Crystal	Space group	System	lab value	Functional	Remark	Result
Ti<sub>4</sub>O<sub>5</sub>	I4/m, no. 87	(001) biaxial strain, ε = -2%	-	HSE12s	-	calculated band gap 0.00 eV
Cd<sub>2</sub>HgSe<sub>2</sub>Te	P3m1, no. 156	-	-	Stillinger-Weber (force field)	-	lowest optical phonon at the zone centre (negative if imaginary) 42.48 cm⁻¹
NiTe<sub>5</sub>	Cmmm, no. 65	-	-	r2SCAN meta-GGA	-	formation energy 0.00 eV per atom
CuCo	Pmma, no. 51	-	-	DFT-LDA	-	density of states within about 0.2 eV of the Fermi level 0.993 states/eV per atom; mean Fermi velocity 2.582 10⁵ m/s; spin polarisation near the Fermi level -66.08 %; largest spin moment on one atom 1.608 μB
CCl<sub>4</sub>	C2/c, no. 15	pressure: 8 GPa	-	HSE06+D3	-	lattice constant a 9.634 Å; lattice constant b 4.646 Å; lattice constant c 9.134 Å; density 2.831 g/cm³; mean distance to the nearest neighbour 1.741 Å; mean distance from the Cl site to its first shell of neighbours 1.741 Å
ordered Zn<sub>0.5</sub>Hg<sub>0.5</sub>S<sub>0.25</sub>Se<sub>0.75</sub>	R3m, no. 160	-	-	PET-MAD-S 1.6 (machine-learned potential)	-	volume 25.2 Å³ per atom
Ge6SSe3Te2	P3m1	+1% biaxial strain in the (0001) plane	-	r2SCAN meta-GGA	-	hole mass (harmonic mean over directions) 0.385 m_e; energy relative to the unstrained cell 1.407 meV/atom; mean in-plane stress, positive in tension 0.917 GPa
PrCoC<sub>2</sub>	Cc, no. 9	-	-	HSE06 hybrid DFT	-	largest spin moment on one atom 1.986 μB
CdSnTe<sub>2</sub>	P4/mmm, no. 123	-	-	HSE06 hybrid DFT	-	calculated band gap 0.00 eV
V<sub>2</sub>GaC	P6<sub>3</sub>/mmc, no. 194	-0.5% uniaxial strain parallel to [1-100]	-	PET-MAD-S 1.6 (machine-learned potential)	-	energy relative to the unstrained cell 0.251 meV/atom; uniaxial stress, positive in tension -1.329 GPa
FeGa<sub>2</sub>Al<sub>6</sub>	P-62m, no. 189	parallel spin configuration	-	DFT (PBEsol)	-	net magnetic moment 0.03 μB per atom
Ag	Fm-3m, no. 225	+1.5% biaxial strain parallel to (111), zero out-of-plane strain	unstrained Ag (Fm-3m): band gap = 0 eV (a metal, no gap)	HSE06 hybrid DFT	-	calculated band gap 0.00 eV
C34H24O2	C2/c	-	-	HSE06+D3(BJ)	-	calculated smallest direct gap 1.739 eV
Ti<sub>3</sub>Se<sub>4</sub>Te<sub>2</sub>	P-6m2, no. 187	at the lattice parameters of Mo<sub>3</sub>Se<sub>4</sub>Te<sub>2</sub>	-	rev-vdW-DF2	-	density of states within about 0.2 eV of the Fermi level 0.707 states/eV per atom
InGaPSb	P-4m2	-	-	PBE0	-	calculated smallest direct gap 1.030 eV
C<sub>14</sub>H<sub>12</sub>N<sub>2</sub>S<sub>4</sub>	P-1, no. 2	pressure: 2 GPa	-	HSE06+D3(BJ)	-	calculated smallest direct gap 1.559 eV
SiSSe	P2<sub>1</sub>/c, no. 14	+1% uniaxial strain parallel to [001]	-	rev-vdW-DF2	doubtful	hole mass (harmonic mean over directions) 1.690 m_e
C6H2B2F2Se4	P-1	-	-	r²SCAN+D3(BJ)-ATM	-	calculated band gap 3.18 eV
ScOF	Pmmn, no. 59	-	-	r²SCAN+D3(BJ)	-	density 3.859 g/cm³; mean distance to the nearest neighbour 2.078 Å; lattice constant a 3.360 Å; lattice constant b 3.847 Å; lattice constant c 5.323 Å; mean distance from the F site to its 2 nearest neighbours 2.119 Å
LaPtGaSi	Cmcm	-	-	MACE-MPA-0 (machine-learned potential)	-	bulk modulus 93 GPa
Cu<sub>2</sub>HgTiS<sub>4</sub>	I-42m, no. 121	+2.25% uniaxial strain parallel to [100]	-	HSE06 hybrid DFT	-	lattice constant c 10.63 Å; density 5.107 g/cm³; mean distance to the nearest neighbour 2.325 Å; shortest distance from Hg to its first shell of neighbours 2.559 Å; longest distance from Hg to its first shell of neighbours 2.559 Å; mean transverse strain -0.935 %
HfTa4C3N	Cm	-0.5% uniaxial strain along [100]	-	PET-OMAD-S (machine-learned potential)	-	volume 12.0 Å³ per atom
CrRu<sub>4</sub>	I4/m, no. 87	-	-	SevenNet-l3i5 (machine-learned potential)	-	elastic constant C44 131.5 GPa; Poisson's ratio (Hill average) 0.359; longitudinal speed of sound in a polycrystal 6.148 km/s; transverse speed of sound in a polycrystal 2.882 km/s; elastic Debye temperature 403.2 K
C<sub>2</sub>N<sub>2</sub>Se	Cmce, no. 64	pressure: 8 GPa	-	r²SCAN+D3(BJ)	-	lattice constant a 8.799 Å; lattice constant b 6.473 Å; lattice constant c 10.53 Å; density 2.903 g/cm³; mean distance to the nearest neighbour 1.286 Å; shortest distance from Se to its first shell of neighbours 1.833 Å
Bi2YS4Cl	C2/m	at 1.5 GPa	-	r2SCAN meta-GGA	-	hole mass (harmonic mean over directions) 0.801 m_e
ordered Sn<sub>0.5</sub>Ge<sub>0.25</sub>Si<sub>0.25</sub>N	I-42m, no. 121	-	-	r2SCAN meta-GGA	-	volume 13.4 Å³ per atom
10H-ZnS	P63mc	+2.25% shear strain between [11-20] and [1-100]	ZnS (phase not stated): band gap = 3.8 eV (n-type)	r2SCAN meta-GGA	-	calculated band gap 2.68 eV
Ag<sub>8</sub>Zr	I4/mmm, no. 139	-	-	HSE06 hybrid DFT	without LO-TO splitting	highest zone-center phonon frequency 165 cm⁻¹
MgVF6	C2/m	+1% biaxial strain in the (100) plane	-	MACE-MPA-0+D3(BJ) (machine-learned potential)	-	volume 14.7 Å³ per atom
ordered Ba<sub>0.5</sub>Sr<sub>0.5</sub>Co<sub>2</sub>P<sub>4</sub>	P4/mmm, no. 123	pressure: 6 GPa	-	SOGGA	-	density of states within about 0.4 eV of the Fermi level 0.538 states/eV per atom
Pd<sub>4</sub>CuIn	C2/m, no. 12	-	-	WC	-	density of states within about 0.2 eV of the Fermi level 0.455 states/eV per atom
FePt4Zn	P4/mmm	-	-	PBEsol+SOC	-	density of states within about 0.2 eV of the Fermi level 0.647 states/eV per atom; largest spin moment on one atom 2.878 μB; largest orbital moment on one atom, in size 0.051 μB